Computed values

HfTiO4 [C2], (100) surface, 4.8 Å film; DFT-PBEsol; average nearest-neighbour interatomic distance: 1.862 angstrom; film thickness (nucleus to nucleus): 4.072 angstrom; smallest interatomic separation: 1.781 angstrom
HfCaRb₂Se₄ [C2/m], (010) surface, slab thickness = 6.1 Å; DFT-PBEsol; average nearest-neighbour interatomic distance: 2.796 angstrom; film thickness (nucleus to nucleus): 5.022 angstrom; smallest interatomic separation: 2.473 angstrom
tetragonal tungsten silicide [I4/mmm], (110) surface, slab thickness = 4.6 Å; DFT-PBE; average nearest-neighbour interatomic distance: 2.553 angstrom; film thickness (nucleus to nucleus): 2.453 angstrom; smallest interatomic separation: 2.553 angstrom
AlGaO₃ [R3̄], (0001) surface, slab thickness = 13.4 Å; DFT-PBE; average nearest-neighbour interatomic distance: 1.881 angstrom; film thickness (nucleus to nucleus): 11.46 angstrom; smallest interatomic separation: 1.794 angstrom
HfZrN [Cmmm], (100) surface, 15.0 Å film; DFT-r2SCAN; average nearest-neighbour interatomic distance: 2.222 angstrom; film thickness (nucleus to nucleus): 14.04 angstrom; smallest interatomic separation: 2.141 angstrom
tetragonal FeTe [P4/nmm], sheet, 3 layers; PBE+D3(BJ); average nearest-neighbour interatomic distance: 2.557 angstrom; distance between the outermost atomic planes: 16.32 angstrom; average layer spacing d_avg: 6.318 angstrom
InSc₂N₃ [P3̄m1], (101̄0) surface, slab thickness = 8.4 Å; DFT-PBEsol; average nearest-neighbour interatomic distance: 2.078 angstrom; film thickness (nucleus to nucleus): 7.233 angstrom; smallest interatomic separation: 1.987 angstrom
ordered In₀.₂Ga₀.₈Sb [R3m], (112̄0) surface, slab thickness = 8.9 Å; DFT-PBE; average nearest-neighbour interatomic distance: 2.697 angstrom; film thickness (nucleus to nucleus): 7.816 angstrom; smallest interatomic separation: 2.665 angstrom
B₆N₃As₂P [P31m], (101̄0) surface, slab thickness = 8.9 Å; DFT-PBE; average nearest-neighbour interatomic distance: 1.623 angstrom; film thickness (nucleus to nucleus): 8.408 angstrom; smallest interatomic separation: 1.441 angstrom
Ti₂NBr [P6̄m2], (112̄0) surface, slab thickness = 4.6 Å; DFT-PBE; average nearest-neighbour interatomic distance: 2.179 angstrom; film thickness (nucleus to nucleus): 4.735 angstrom; smallest interatomic separation: 1.980 angstrom
Cr₃GeN [P4̄2₁m], (100) surface, slab thickness = 10.6 Å; DFT-PBE (remark: doubtful); average nearest-neighbour interatomic distance: 2.008 angstrom; film thickness (nucleus to nucleus): 9.249 angstrom; smallest interatomic separation: 1.802 angstrom
ordered GaTe₀.₅Se₀.₅ [Cm], sheet, number of layers: 1; PBE+D3(BJ); average nearest-neighbour interatomic distance: 2.517 angstrom; distance between the outermost atomic planes: 3.448 angstrom; unit-cell parameter a: 3.932 angstrom; b lattice parameter: 9.904 angstrom
AlGaIn₄N₆ [Cm], (010) surface, slab thickness = 10.2 Å; DFT-r2SCAN; average nearest-neighbour interatomic distance: 1.981 angstrom; film thickness (nucleus to nucleus): 8.471 angstrom; smallest interatomic separation: 1.868 angstrom
VB, (001) film, about 9 Å thick, with Ta for the outermost V; DFT-PBE; average nearest-neighbour interatomic distance: 2.006 angstrom; distance between the outermost atomic planes: 7.630 angstrom; substituent–host nearest-neighbor distance in the film: 2.273 angstrom
Sb, (11-20) film, about 11 Å thick, with As for the outermost Sb; DFT-PBE; average nearest-neighbour interatomic distance: 2.629 angstrom; distance between the outermost atomic planes: 7.934 angstrom; substituent–host nearest-neighbor distance in the film: 2.830 angstrom
BiSbS3 [R3m], sheet, 2 layers; PBE+D3(BJ); average nearest-neighbour interatomic distance: 2.735 angstrom; distance between the outermost atomic planes: 15.72 angstrom; average layer spacing d_avg: 9.156 angstrom
α-cristobalite silicon(IV) oxide [P4₁2₁2], (001) surface, slab thickness = 6.9 Å; DFT (LDA); average nearest-neighbour interatomic distance: 1.584 angstrom; film thickness (nucleus to nucleus): 5.650 angstrom; smallest interatomic separation: 1.522 angstrom
TaHfSi [Ima2], (010) surface, slab thickness = 12.6 Å; DFT-PBEsol; average nearest-neighbour interatomic distance: 2.615 angstrom; film thickness (nucleus to nucleus): 11.23 angstrom; smallest interatomic separation: 2.447 angstrom
MgHgZn3S5 [R3m], (11-20) surface, 5.8 Å film; DFT-PBEsol; average nearest-neighbour interatomic distance: 2.302 angstrom; film thickness (nucleus to nucleus): 4.556 angstrom; smallest interatomic separation: 2.240 angstrom
ordered Cd₀.₇₅Hg₀.₂₅Te [Cm], (010) surface, slab thickness = 9.2 Å; DFT-PBEsol; average nearest-neighbour interatomic distance: 2.768 angstrom; film thickness (nucleus to nucleus): 7.340 angstrom; smallest interatomic separation: 2.749 angstrom
CdI2-type nickel ditelluride, (101̄0) surface, slab thickness = 10.0 Å; DFT-PBE; average nearest-neighbour interatomic distance: 2.537 angstrom; film thickness (nucleus to nucleus): 8.723 angstrom; smallest interatomic separation: 2.533 angstrom
carborundum (SiC) [R3̄m], (112̄0) surface, slab thickness = 6.1 Å; DFT (LDA); average nearest-neighbour interatomic distance: 1.657 angstrom; film thickness (nucleus to nucleus): 4.577 angstrom; smallest interatomic separation: 1.341 angstrom
MnSnCl6 [R3], sheet, 1 layer; rev-vdW-DF2; average nearest-neighbour interatomic distance: 2.479 angstrom; distance between the outermost atomic planes: 2.845 angstrom; unit-cell parameter a: 6.335 angstrom
cuprite red copper oxide, (111) surface, slab thickness = 9.9 Å; DFT-PBE; average nearest-neighbour interatomic distance: 1.869 angstrom; film thickness (nucleus to nucleus): 8.876 angstrom; smallest interatomic separation: 1.842 angstrom
HfTeSe, sheet; DFT-PBE; average nearest-neighbour interatomic distance: 2.757 angstrom; distance between the outermost atomic planes: 3.693 angstrom; unit-cell parameter a: 3.851 angstrom; b lattice parameter: 6.700 angstrom; mean interatomic distance between selenium and its 3 nearest neighbouring atoms: 2.693 angstrom; mean interatomic distance between tellurium and its 3 nearest neighbouring atoms: 2.894 angstrom
ordered In₀.₂Al₀.₈As₀.₈Sb₀.₂ [Imm2], (010) surface, slab thickness = 8.2 Å; DFT (LDA); average nearest-neighbour interatomic distance: 2.466 angstrom; film thickness (nucleus to nucleus): 6.927 angstrom; smallest interatomic separation: 2.410 angstrom
TaHfS₂Te₂ [P2/m], sheet, number of layers: 1; PBE+D3(BJ); average nearest-neighbour interatomic distance: 2.604 angstrom; distance between the outermost atomic planes: 3.917 angstrom; unit-cell parameter a: 3.546 angstrom; b lattice parameter: 6.234 angstrom
niobium monophosphide (NbP) [I4₁md], (110) surface, slab thickness = 8.2 Å; DFT-PBEsol; average nearest-neighbour interatomic distance: 2.461 angstrom; film thickness (nucleus to nucleus): 7.151 angstrom; smallest interatomic separation: 2.380 angstrom
ordered AgBr₀.₅I₀.₅ [R3m], (112̄0) surface, slab thickness = 8.9 Å; DFT-PBEsol; average nearest-neighbour interatomic distance: 2.664 angstrom; film thickness (nucleus to nucleus): 7.602 angstrom; smallest interatomic separation: 2.586 angstrom
NiFeB₂ [P2₁/m], (010) surface, slab thickness = 6.0 Å; DFT-PBEsol (remark: doubtful); average nearest-neighbour interatomic distance: 1.910 angstrom; film thickness (nucleus to nucleus): 4.434 angstrom; smallest interatomic separation: 1.754 angstrom
MoTiSi₂ [P2₁/m], (010) surface, slab thickness = 8.0 Å; DFT-PBEsol; average nearest-neighbour interatomic distance: 2.459 angstrom; film thickness (nucleus to nucleus): 6.175 angstrom; smallest interatomic separation: 2.388 angstrom
ordered In₀.₅Ga₀.₅Se [P4/mmm], (110) surface, slab thickness = 11.3 Å; DFT-PBEsol; average nearest-neighbour interatomic distance: 2.748 angstrom; film thickness (nucleus to nucleus): 8.918 angstrom; smallest interatomic separation: 2.661 angstrom